tetragonal CsInO2 (space group I-42d, #122)
functional: r2SCAN
density: 5.53 g/cm³
energy above competing phases: 2 meV/atom
cohesive energy: 3.87 eV/atom

monoclinic Ba2In2Pd3PtTl2 (space group Pm, #6)
functional: r2SCAN
density: 9.36 g/cm³
energy above competing phases: 18 meV/atom
cohesive energy: 3.72 eV/atom
states at Fermi level: 0.59 per eV per atom

monoclinic As8Bi14PbS12Tc (space group Cm, #8)
functional: r2SCAN+rVV10
density: 7.46 g/cm³
energy above competing phases: 110 meV/atom
cohesive energy: 3.17 eV/atom

orthorhombic KO10Pd2Rb3Te2 (space group Pmmn, #59)
functional: r2SCAN
density: 5.55 g/cm³
energy above competing phases: 0 meV/atom
cohesive energy: 3.78 eV/atom

hexagonal B9N9Zn2 (space group P-62m, #189), spin-unpolarized
functional: r2SCAN
density: 2.66 g/cm³
cohesive energy: 6.24 eV/atom
states at Fermi level: 0.053 per eV per atom

rhombohedral N3OTi5 (space group R-3m, #166)
functional: r2SCAN
density: 5.24 g/cm³
energy above competing phases: 98 meV/atom
cohesive energy: 6.41 eV/atom
states at Fermi level: 0.63 per eV per atom

tetragonal As4BBeFe8 (space group I422, #97)
functional: r2SCAN
density: 7.30 g/cm³
energy above competing phases: 38 meV/atom
cohesive energy: 4.30 eV/atom
states at Fermi level: 0.55 per eV per atom

monoclinic BPt6 (space group C2/c, #15)
functional: r2SCAN
density: 19.50 g/cm³
energy above competing phases: 40 meV/atom
cohesive energy: 5.85 eV/atom
states at Fermi level: 0.96 per eV per atom

tetragonal Hf16Mg15N32Ru (space group P-4m2, #115)
functional: r2SCANh
density: 8.86 g/cm³

tetragonal Br2CaKNaSb2TeY2Zr (space group P4/nmm, #129)
functional: LDA
density: 4.97 g/cm³
energy above competing phases: 50 meV/atom
states at Fermi level: 0.36 per eV per atom

monoclinic Ge2IrNi (space group P2_1/m, #11)
functional: r2SCAN
density: 11.23 g/cm³
energy above competing phases: 15 meV/atom
cohesive energy: 5.21 eV/atom
states at Fermi level: 0.21 per eV per atom

Cs6CaGe8 (space group Pa-3)
functional: r2SCAN
density: 3.52 g/cm³
energy above competing phases: 26 meV/atom
cohesive energy: 2.82 eV/atom

cubic CNb
functional: r2SCAN
density: 7.74 g/cm³
energy above competing phases: 5 meV/atom
cohesive energy: 7.66 eV/atom
states at Fermi level: 0.35 per eV per atom
measured: density = 7.85 g/cm³ (NaCl type, X-ray density), cohesive energy = 8.16 eV per atom (NaCl type)

hexagonal C4Ti3W (space group P6_3/mmc, #194)
functional: r2SCAN
density: 7.70 g/cm³
energy above competing phases: 3 meV/atom
cohesive energy: 7.36 eV/atom
states at Fermi level: 0.06 per eV per atom

tetragonal Cu3O4V (space group I-42m, #121)
functional: r2SCAN+U+rVV10
density: 5.59 g/cm³
energy above competing phases: 78 meV/atom

tetragonal BaBe4CaN4 (space group P4/nbm, #125)
functional: r2SCAN
density: 3.77 g/cm³
energy above competing phases: -3 meV/atom
cohesive energy: 5.06 eV/atom

hexagonal Ba7F12I2 (space group P-6, #174)
functional: r2SCAN
density: 5.48 g/cm³
energy above competing phases: 23 meV/atom
cohesive energy: 5.18 eV/atom

La2O2Te (space group Amm2)
functional: r2SCAN
density: 6.04 g/cm³
cohesive energy: 6.41 eV/atom

rhombohedral Fe8O14Ti (space group R3, #146)
functional: r2SCAN+U
density: 5.03 g/cm³
energy above competing phases: 30 meV/atom

CsRbBa3IrTa3O13 (space group Cmcm)
functional: r2SCAN+rVV10
density: 8.13 g/cm³
energy above competing phases: 3 meV/atom
cohesive energy: 6.44 eV/atom

YAl3C3 (space group Pbca)
functional: r2SCAN
density: 3.90 g/cm³
energy above competing phases: -81 meV/atom
cohesive energy: 5.82 eV/atom

Zn4Al2SbAsSe4 (space group C2)
functional: r2SCAN
density: 4.80 g/cm³
energy above competing phases: 41 meV/atom
cohesive energy: 3.06 eV/atom

triclinic Hf3MnO24Ti7W (space group P1, #1)
functional: r2SCAN
density: 5.94 g/cm³
energy above competing phases: 53 meV/atom
cohesive energy: 6.87 eV/atom

orthorhombic AlReRuSi2 (space group Cmcm, #63)
functional: r2SCAN
density: 9.38 g/cm³
energy above competing phases: -28 meV/atom
cohesive energy: 5.97 eV/atom

rhombohedral O8Se2Tl3 (space group R-3m, #166)
functional: r2SCAN+rVV10
density: 7.27 g/cm³
energy above competing phases: 12 meV/atom
cohesive energy: 3.58 eV/atom
states at Fermi level: 0.19 per eV per atom

monoclinic Ag24Pd11Sb (space group Cm, #8)
functional: r2SCAN
density: 10.78 g/cm³
energy above competing phases: 41 meV/atom
cohesive energy: 3.31 eV/atom
states at Fermi level: 0.27 per eV per atom

orthorhombic ordered In0.2Al0.8N (space group Cmc2_1, #36)
functional: r2SCAN
density: 4.31 g/cm³
energy above competing phases: 24 meV/atom
cohesive energy: 5.37 eV/atom

orthorhombic MgN2Si (space group Pna2_1, #33)
functional: r2SCAN
density: 3.15 g/cm³
energy above competing phases: -215 meV/atom
cohesive energy: 5.36 eV/atom
measured: density = 3.12 g/cm³ (X-ray density, X-ray powder diffraction)

cubic CrLi2O4 (space group Fd-3m, #227)
functional: r2SCAN
density: 3.18 g/cm³
energy above competing phases: 23 meV/atom
cohesive energy: 4.69 eV/atom
measured: CrLi2O4 (phenacite structure, R-3): density = 2.426 g/cm³

orthorhombic NiP2Ru (space group Pmn2_1, #31)
functional: r2SCAN
density: 7.01 g/cm³
energy above competing phases: 118 meV/atom
cohesive energy: 4.94 eV/atom
states at Fermi level: 0.54 per eV per atom

trigonal C10Ga3HgSnTa14 (space group P3m1, #156)
functional: r2SCAN
density: 13.54 g/cm³
energy above competing phases: 24 meV/atom
cohesive energy: 7.48 eV/atom
states at Fermi level: 0.23 per eV per atom

hexagonal NW2 (space group P6_3/mmc, #194)
functional: r2SCAN
density: 17.44 g/cm³
energy above competing phases: 72 meV/atom
cohesive energy: 7.16 eV/atom
states at Fermi level: 0.53 per eV per atom
measured: NW2 (cubic, Fm-3m): density = 17.7 g/cm³